Computed values

LAK with a full core hole on r2SCAN geometries run on low-density amorphous InGaZnO4 (4.75 g/cm³), O atom (of a hydroxyl; neighbours In at 2.12 Å (which has 5 O), In at 2.40 Å (5 O); H at 0.979 Å; 0.98 Å from the defect) at interstitial H (charge +1; as a hydroxyl; nearest metals In at 2.6 Å, In at 2.6 Å, In at 3.0 Å, Ga at 3.0 Å and Zn at 3.3 Å) (remark: such values missed their lab check; a learned potential made the glass) finished: shift of the onset of the O K-edge absorption (relative to the same atom without the defect) = 1.78 eV, shift of the centroid of the O K-edge absorption (relative to the same atom without the defect) = 0.70 eV